{"formula": "orthorhombic C2H6AlCl3Te", "sg": "Pbcm", "xc": "r2SCAN+rVV10", "calculated minimum direct band gap with spin-orbit coupling [eV]": 4.31}
{"formula": "K3Sc2InTe6", "sg": "C2/m", "xc": "r2SCAN+rVV10", "calculated minimum direct band gap with spin-orbit coupling [eV]": 0.83}
{"formula": "tetragonal Cs2SiIBr5", "sg": "I4mm", "xc": "r2SCAN+rVV10", "calculated minimum direct band gap with spin-orbit coupling [eV]": 1.22}
{"formula": "monoclinic RbPbVO4 (rubidium lead vanadium oxide)", "sg": "P2_1/m", "xc": "r2SCAN meta-GGA", "calculated minimum direct band gap with spin-orbit coupling [eV]": 3.76}
{"formula": "orthorhombic Pd2Te3 (palladium telluride)", "sg": "Pmmn", "xc": "r2SCAN+rVV10", "calculated minimum direct band gap with spin-orbit coupling [eV]": 0.64}
{"formula": "orthorhombic Cs2AuTaS4 (cesium gold tantalum sulfide)", "sg": "Fddd", "xc": "r2SCAN+rVV10", "calculated minimum direct band gap with spin-orbit coupling [eV]": 2.62}
{"formula": "LaWO4Br", "sg": "C2/m", "xc": "r2SCAN meta-GGA", "calculated minimum direct band gap with spin-orbit coupling [eV]": 3.16}
{"formula": "Ca2LaTaO6", "sg": "C2/m", "xc": "r2SCAN meta-GGA", "calculated minimum direct band gap with spin-orbit coupling [eV]": 4.14}
{"formula": "triclinic K6InSb3 (potassium indium antimonide)", "sg": "P1", "xc": "r2SCAN+rVV10", "calculated minimum direct band gap with spin-orbit coupling [eV]": 0.99}
{"formula": "tetragonal intermetallic Mg10PtBi4", "sg": "I4/m", "xc": "r2SCAN+rVV10", "calculated minimum direct band gap with spin-orbit coupling [eV]": 0.18}
{"formula": "orthorhombic Rb2LiCaI5 (rubidium lithium calcium iodide)", "sg": "Cmc2_1", "xc": "r2SCAN+rVV10", "calculated minimum direct band gap with spin-orbit coupling [eV]": 3.72}
{"formula": "orthorhombic Y2InNpO8 (yttrium indium neptunium oxide)", "sg": "Cmmm", "xc": "r2SCAN meta-GGA", "calculated minimum direct band gap with spin-orbit coupling [eV]": 0.94}